DFT results

crystal & space group & method & computed energy gap [eV] \\
\hline
InAl4Sb5 & I-4, tetragonal & DFT-LDA & 1.15 \\